Computed values

* Ga2AlBN4 in P-42m, indium at the boron position (In_{B}), 1 of 4 replaced: optB88-vdW (remark: doubtful: it includes the strain energy of another functional's geometry) substitution energy E_sub 1.46 eV
* Bi2Sb4STe8 in P1, In substituting for Bi (next to 2 S and 4 Te), 1 in 4: PBEsol+D3(BJ) (remark: doubtful: it includes the strain energy of another functional's geometry) substitution energy E_sub 0.13 eV
* TiSnTaSe6 in P3m1, indium at the tin position (In_{Sn}), 1 of 4 replaced: HSE06+D3(BJ) substitution energy E_sub 0.22 eV
* ScPdIn2 in C2/m, Sn substituting for In (12-fold site), 1 in 16: SOGGA (remark: doubtful: it includes the strain energy of another functional's geometry) substitution energy E_sub -0.21 eV